According to PBEsol, monoclinic tungsten arsenide WAs<sub>2</sub> (C2/m) (remark: without LO-TO splitting) has a highest-frequency Γ mode without LO–TO splitting of 298 cm⁻¹.
According to r2SCAN, hexagonal close-packed La (P = 8 GPa) has a relative volume change of -23.34 %.
According to PBEsol, cubic beryllium telluride BeTe (F-43m) (+1.6% equibiaxial strain in (001)) has a Voigt–Reuss–Hill shear modulus of 40.18 GPa, a Hill Young's modulus E<sub>H</sub> of 97.49 GPa, a strain energy of 3.445 meV atom⁻¹, a direction-averaged in-plane stress σ<sub>ip</sub> (positive for tension) of 1.656 GPa and a Poisson's ratio ν<sub>H</sub> in the Hill approximation of 0.213.
According to PBEsol, diamond cubic Si (Fd-3m) has a Voigt–Reuss–Hill shear modulus of 61.60 GPa, a Hill Young's modulus E<sub>H</sub> of 151.6 GPa, a C<sub>11</sub> of 156.4 GPa, a C<sub>12</sub> of 62.40 GPa and a C<sub>44</sub> of 73.82 GPa. Measurements on it find a shear modulus of 68.1 GPa (Voigt average of single-crystal constants), a Young's modulus of 179 GPa (diamond cubic, 298 K), a C11 of 165.7 GPa (single crystal, 293 K, ultrasonic), a C12 of 64 GPa (cubic, single crystal, 298 K) and a C44 of 79.62 GPa (diamond, 298 K, p-type, 410 ohm cm, ultrasound).